Q: What does r2SCAN+U give for Ca₂Mn(OH)₆ (P2₁/c)?
A: The density is 2.89 g/cm³ and the energy above competing phases is 14 meV/atom.

Q: What does r2SCAN, with independent particles give for ZrGe2 (Cmcm) (gap: HSE06)?
A: The thickness for an optical density of 3 at 193 nm is 38 nm, the film's refractive index n at 193 nm is 1.34 and the film's extinction coefficient k at 193 nm is 2.87.

Task: estimate the r2SCAN+rVV10 result for Cu2B2Se3S (C2).
Answer: magnetic moment 0.00 μB/atom

Q: What does Eliashberg theory (on r2SCAN's linear response, with PBEsol's spin-orbit correction) give for tetratin triphosphide (R3̄m)?
A: The Sommerfeld coefficient γ in r2SCAN, with any correction for spin-orbit coupling is 6.67 mJ/(mol K²), the superconducting temperature by anisotropic Eliashberg theory in r2SCAN, with any correction for spin-orbit coupling is 0.9 K, the electron-phonon coupling λ is 0.47, the superconducting temperature by isotropic Eliashberg theory is 0.8 K, the London penetration depth without defects in r2SCAN, with any correction for spin-orbit coupling is 51 nm and the coherence length without defects in r2SCAN, with any correction for spin-orbit coupling is 975 nm.

Q: What does r2SCAN+rVV10 give for silver dichloride (P1̄)?
A: The shear modulus is 8 GPa and the Young's modulus is 21 GPa.

Q: What does r2SCAN give for a (130) slab of LiMg₂Ag₂ (Cmcm)?
A: The work function is 3.28 eV.

Task: estimate the r2SCAN result for CdAlBiTe (Pca2₁).
Answer: density 5.89 g/cm³, energy above competing phases 6 meV/atom and cohesive energy 2.59 eV/atom

Task: estimate the perturbation theory (r2SCAN) result for ordered Mg₀.₅Zn₀.₅S (I4̄2d) (temperature: 600, bands: hse06, carriers: holes, doping: 19).
Answer: electronic permittivity, as AMSET was given it 4.5

Task: estimate the r2SCAN result for Fe₇PtN₂ (Fm3̄m).
Answer: largest atomic moment 3.12 μB, magnetisation 2.04 T, size of the spin polarisation at Fermi level 46 % and lead of parallel spins over the best other order 94 meV per magnetic atom

Q: What does r2SCAN+U give for Sr₂V₃O₈ (C2/m)?
A: The formation energy is -2.81 eV/atom.

Task: estimate the r2SCAN result for Sr₂Bi₂O₂S₃ (C2/m).
Answer: volume 22.9 Å³/atom

Q: What does strained cells' levels (r2SCAN, without spin-orbit coupling) give for CuZn₂AlTe₄ (I4̄2m)?
A: The electrons' deformation potential is 6.7 eV.

Task: estimate the Meep, on r2SCAN with the gap of HSE06 result for aluminum nitride (F4̄3m).
Answer: wire-grid extinction ratio at 193 nm 7.1 dB and wire-grid transmittance at 193 nm 52 %

Q: What does HSE06 give for SrBiO3 (P21/c)?
A: The calculated band gap is 1.20 eV.

Task: estimate the Boltzmann equation in r2SCAN+rVV10, with S's mass set to 79 result for magnesium thiogallate (I4̄) (temperature: 300, mass of: S, mass: 79.0).
Answer: mean lattice thermal conductivity at 300 K by the Boltzmann equation in r2SCAN, with one element's mass changed 8.37 W/(m K), lattice thermal conductivity in its best direction at 300 K by the Boltzmann equation in r2SCAN, with one element's mass changed 10.69 W/(m K), lattice thermal conductivity in its worst direction at 300 K by the Boltzmann equation in r2SCAN, with one element's mass changed 7.21 W/(m K), ratio of the best direction's lattice thermal conductivity to the worst's at 300 K by the Boltzmann equation in r2SCAN, with one element's mass changed 1.48, mean lattice thermal conductivity with one isotope of each element at 300 K by the Boltzmann equation in r2SCAN, with one element's mass changed 8.51 W/(m K) and mean width of the phonons, as a share of their frequency, at 300 K by the Boltzmann equation in r2SCAN, with one element's mass changed 0.70 %

Q: What does r2SCAN give for the (123) surface of Mn6FeCo5 (Immm)?
A: The surface energy is 2.38 J/m2.